First-principles data

Q: What does BEEF-vdW give for the (110) surface plane of Zr-Ru-Fe-Sn compound ZrRuFeSn [F-43m, No. 216] (d_slab = 8.9 Å)?
A: The net magnetization is 0.20 μB/atom.

Task: estimate the AM05+SOC result for the La-Ce-Co-Sn compound La4Ce2CoSn2 [Amm2, No. 38].
Answer: net magnetization 0.19 μB/atom

Task: estimate the HSE06 result for calcium manganese iron silicide (CaMnFeSi2) [I-4m2, No. 119].
Answer: net magnetization 1.12 μB/atom

Task: estimate the PBEsol result for In2TiFCl4 [P4/mmm, No. 123].
Answer: net magnetization 0.12 μB/atom

Q: What does SOGGA give for the (100) surface of Pd7Ni5 [C2/m] (16.3 Å film)?
A: The net magnetization is 0.51 μB/atom.

Q: What does PBEsol give for the (110) surface plane of potassium ruthenium bromide (K2RuBr6) [C2/m, No. 12] (d_slab = 11.7 Å)?
A: The net magnetization is 0.22 μB/atom.

Task: estimate the PBEsol result for MnGaAl2 [I4/mmm].
Answer: net magnetization 0.46 μB/atom

Q: What does AM05 give for cesium potassium osmium oxide (Cs2K2OsO4) [C2/m, No. 12]?
A: The net magnetization is 0.22 μB/atom.

Q: What does r2SCAN give for the (110) surface of CrFeSi [F-43m] (5.6 Å film) (remark: doubtful)?
A: The net magnetization is 0.39 μB/atom.

Q: What does HSE06 give for a (010) film of IrRhAl4 (about 7 Å thick (on the ordered crystal's own axes), with Co for the outermost Al)?
A: The net magnetization is 0.73 μB/atom.

Q: What does PBEsol give for the (100) surface of Sc2FeAl4Ge2 [I4/mmm] (4.0 Å film)?
A: The net magnetization is 0.17 μB/atom.

Q: What does HISS give for the (001) surface of GdPd2Si [Pnma] (8.3 Å film)?
A: The net magnetization is 1.81 μB/atom.

Task: estimate the HISS result for LiVTiSe4 [Cm].
Answer: net magnetization 0.29 μB/atom

Task: estimate the HSE06 result for the Fe-Pt compound Fe2Pt3 [Fdd2, No. 43].
Answer: net magnetization 1.60 μB/atom

Q: What does r²SCAN+rVV10 give for C1b MnPtSn?
A: The net magnetization is 1.27 μB/atom.
Measurements on it find a saturation moment per atom of 1.17 μB (ground state).

Q: What does HISS give for the (110) surface of MnCoO4 [Imma] (6.0 Å film)?
A: The net magnetization is 0.78 μB/atom.

Q: What does HSE06 give for the (110) surface of PdNi4Cu4 [I4/mmm] (10.7 Å film)?
A: The net magnetization is 0.45 μB/atom.

Q: What does HISS give for iron gallium boride (Fe6Ga2B) [P-62m, No. 189]?
A: The net magnetization is 1.76 μB/atom.

Task: estimate the mBEEF result for the (100) surface plane of bismuth manganese selenide (BiMnSe3) [P21/m, No. 11] (d_slab = 12.0 Å).
Answer: net magnetization 0.80 μB/atom

Q: What does SOGGA give for the (110) surface of FeNi5 [P4/mmm] (5.2 Å film)?
A: The net magnetization is 1.08 μB/atom.

Q: What does HSE06 give for EuCuOSe [P4/nmm, No. 129]?
A: The net magnetization is 1.50 μB/atom.

Task: estimate the r2SCAN result for the (100) surface plane of Fe-Rh-Pd compound FeRhPd [P4/nmm, No. 129] (d_slab = 6.7 Å).
Answer: net magnetization 1.50 μB/atom

Q: What does rVV10 give for a 2D sheet of vanadium oxydibromide [Immm, No. 71] (layer number N = 1)?
A: The net magnetization is 0.25 μB/atom.

Q: What does PBEsol give for Fe2Al [I4/mmm] (remark: doubtful: it relaxed to a cell whose proportions differ from the given one's by over 8%)?
A: The net magnetization is 1.17 μB/atom.

Q: What does HSE12 give for silver nickelate(001) [C2/c, No. 15] (d_slab = 5.0 Å)?
A: The net magnetization is 0.25 μB/atom.

Task: estimate the HSE06 result for a slab model of the (110) surface of Co-Pt-Ni-Al compound Co2Pt2NiAl (ca. 8 Å thick).
Answer: net magnetization 0.85 μB/atom

Q: What does HSE06 give for NaNiO2 [P21/c]?
A: The net magnetization is 0.25 μB/atom.

Q: What does r2SCAN give for the (11-20) surface plane of Co-Ag-Cu compound Co3Ag3Cu [R3m, No. 160] (d_slab = 5.3 Å)?
A: The net magnetization is 0.85 μB/atom.

Q: What does r²SCAN+D3(BJ)-ATM give for the (100) surface of Cs2VF4 [I4/mmm] (8.5 Å film) (remark: not the ground state)?
A: The net magnetization is 0.43 μB/atom.

Q: What does BEEF-vdW give for calcium manganese iodide (Ca2MnI6) [R-3, No. 148]?
A: The net magnetization is 0.56 μB/atom.

Q: What does HISS give for the (110) surface plane of titanium vanadium oxide (TiVO4) [Pmma, No. 51] (d_slab = 7.9 Å)?
A: The net magnetization is 0.17 μB/atom.

Task: estimate the r2SCAN result for nickel metavanadate(001) [C2/c, No. 15] (d_slab = 8.0 Å).
Answer: net magnetization 0.22 μB/atom